Computed values

| crystal | system | theory | remark | site-averaged initial-state chemical shift of the O 1s binding energy (mean for O up to 4 Å from the defect, OH groups excluded, relative to their own defect-free values, 26 defect sites) [eV] | initial-state O 1s binding energy shift (averaged over non-hydroxyl O within 4 Å of the defect, relative to the same atoms in the defect-free structure, minimum of 26 sites) [eV] | initial-state O 1s core-electron binding energy shift (ΔCEBE) from the same atoms in the defect-free host, averaged over non-hydroxyl O within 4 Å of the defect, maximum of 26 sites sampled [eV] |
|---|---|---|---|---|---|---|
| amorphous InGaZnO$_{4}$ generated with a cooling rate of 3 K/ps | interstitial H (charge +1) | r2SCAN meta-GGA | not checked against measurements; a learned potential made the glass; without the cell's charged background, about 0.2 eV higher per unit of positive charge; with the core hole its sign may differ; some sites include a lasting rearrangement of the glass | 0.06 | -0.07 | 0.18 |